Computed values

| Formula | Symmetry | Case | Theory | Remark | Result |
|---|---|---|---|---|---|
| Sc₄Pd₂NiZn (11-20) surface | R-3m | 11.5 Å thick film | r2SCAN | - | density of electronic states g(E) within roughly 0.2 eV on either side of the Fermi level 0.754 states/eV per atom |
| Co₂Pt | - | (110)-oriented slab, thickness ≈ 7 Å, indexed as {100} in the underlying cubic cell | PBEsol+SOC | - | net spin moment 1.31 μB/atom |
| V7W2Mo2 | C2/m | (001) surface, 11.4 Å film | r2SCAN+rVV10 | - | E_vac − EF 4.25 eV |
| SrH₂PbO₂Br₂ (010) surface | Cm | 4.0 Å thick film | TM | doubtful: it includes the strain energy of another functional's geometry | surface formation energy 0.39 J m⁻² |
| MnPtCuAl (110) surface | F-43m | 4.2 Å thick film | HSE06 | - | calculated band gap 0.00 eV |
| HfTi₂Al₂ (100) surface | P4/mbm | 7.4 Å thick film | PBEsol | - | density of electronic states g(E) within roughly 0.2 eV on either side of the Fermi level 1.257 states/eV per atom |
| MgZrIn₆ | P4/mmm | Cu atom occupying a Mg lattice site, 1 in every 4 substituted | LDA | doubtful: it includes the strain energy of another functional's geometry | ΔE_sub 0.89 eV |
| SnHg3Se4 | I-42m | (100) surface, 6.3 Å film | PBEsol | - | VBM depth below vacuum 5.51 eV |
| Y₃Pd₂Zn | P4/mmm | - | r2SCAN | - | density of electronic states g(E) within roughly 0.4 eV on either side of the Fermi level 0.641 states/eV per atom |
| Zn2InPN4 | Pmn21 | Cd substituting for In, 1 in 4 | MACE-MPA-0 (machine-learned potential) | - | ΔE_sub 0.88 eV |
| Hf₄P₅ | I4/m | - | MS-B86bl | - | mean atomic volume 19.4 Å^3/atom |
| VTaC₂ | P3 | Mo atom occupying a Ta lattice site (site 3 of 3), 1 in every 9 substituted | r2SCAN | - | ΔE_sub 0.60 eV |
| MgNb₂S₄ (001) surface | Pnnm | 5.0 Å thick film | PBEsol+DMFT | - | max. long-lived d moment (PM state) 0.108 Bohr magnetons; maximum instantaneous local moment of a d shell 1.633 Bohr magnetons |
| Mg₂HgZnSe₂S₂ | C2 | - | WC | - | mean atomic volume 24.0 Å^3/atom |
| BaGaSnSb₃ | P2₁/m | neutral Sb vacancy (next to 3 Sn), 24-site supercell | PBEsol | - | density of electronic states g(E) within roughly 0.4 eV on either side of the Fermi level 0.328 states/eV per atom |
| MgZr₂In (100) surface | I4/mmm | 6.5 Å thick film | r2SCAN+SOC | - | E_vac − EF 3.76 eV |
| Ag4Al3 | R3m | neutral Ag vacancy (site 4 of 4), 28-atom cell | HSE12s | - | density of electronic states g(E) within roughly 0.4 eV on either side of the Fermi level 0.248 states/eV per atom |
| zinc-blende ZnS | F-43m | Be atom occupying a Zn lattice site, 1 in every 16 substituted | r2SCAN | - | ΔE_sub -0.32 eV |
| YCuBC (100) surface | P4/nmm | 3.5 Å thick film | HISS | - | calculated band gap 0.00 eV |
| CrAlSe₃ | P2₁/m | atomically thin sheet, 1-layer | r2SCAN+rVV10 | - | mean distance to the closest neighbouring atom 2.400 Å; vertical distance between the top and bottom atoms 7.237 Å; unit cell dimension a 3.726 Å; b lattice parameter 6.246 Å |
| MnPt₂Sn₄ (10-11) surface | R-3m | 11.1 Å thick film | PBEsol+DMFT | - | max. long-lived d moment (PM state) 3.772 Bohr magnetons; maximum instantaneous local moment of a d shell 3.869 Bohr magnetons |
| KCuFCl₂ | I4/mcm | Br atom occupying a Cl lattice site, 1 in every 12 substituted | HSE06 | - | density of electronic states g(E) within roughly 0.4 eV on either side of the Fermi level 0.152 states/eV per atom |
| BaAg₄As₂ (001) surface | P4₂/mnm | 8.6 Å thick film | r2SCAN | - | surface formation energy 0.68 J m⁻² |
| Bi₂InO₄F (010) surface | C2/m | 8.5 Å thick film | PBEsol | - | calculated lowest direct bandgap 1.659 eV |